crystal & system & functional & remark & result \\
\hline
aminated m-HfO$_{2}$(001) (3.8 μ-NH$_{2}$ and 3.8 μ-OH per nm²) & reaction MoF6 → MoF5* + F*, in-plane cell area 1.06 nm² & rev-vdW-DF2//r²SCAN+rVV10 & r2SCAN+rVV10 missed its lab check on barriers; includes a surface proton's move; other bonds change too; the slab has a lower form & activation barrier (from the adsorbed state) 0.28 eV \\
bare (100) face of TiN & reaction SiMe2(C2H4CF3)(NMe2) → SiMe2(C2H4CF3)* + NMe2* (SiMe2(C2H4CF3)(NMe2) = (dimethylamino)dimethyl(3,3,3-trifluoropropyl)silane), in-plane cell area 1.16 nm² & RPBE//r²SCAN+rVV10 & r2SCAN+rVV10 missed its lab check on barriers & activation barrier (from the adsorbed state) 1.60 eV; transition-state energy (relative to the separated reactants) 2.49 eV \\
OH- and NH-terminated β-Si$_{3}$N$_{4}$(0001) (6.0 OH/nm², 6.0 NH/nm²) & reaction O-H* + Si(nPr)(OMe)3 → O-Si(nPr)(OMe)2* + MeOH (Si(nPr)(OMe)3 = trimethoxy(propyl)silane), in-plane cell area 1.50 nm² & optB88-vdW//r²SCAN+rVV10 & r2SCAN+rVV10 missed its lab check on barriers; a lower path may exist; the slab has a lower form & activation barrier (from the adsorbed state) 1.21 eV; transition-state energy (relative to the separated reactants) -0.01 eV \\
(101)-oriented α-cristobalite SiO$_{2}$ with single ≡Si–OH groups at a surface concentration of 4.9 nm⁻² & reaction Ru(tmm)(CO)3 → Ru(tmm)(CO)2* + CO (Ru(tmm)(CO)3 = tricarbonyl(trimethylenemethane)ruthenium), in-plane cell area 1.63 nm² & r²SCAN+rVV10 & this method missed its lab check on barriers; a lower path may exist & activation barrier (from the adsorbed state) 1.71 eV; transition-state energy (relative to the separated reactants) 1.11 eV \\